r2SCAN predicts that the (20-25) surface of Li4Ga2Al [R-3m, #166] has a surface energy of 0.62 J/m².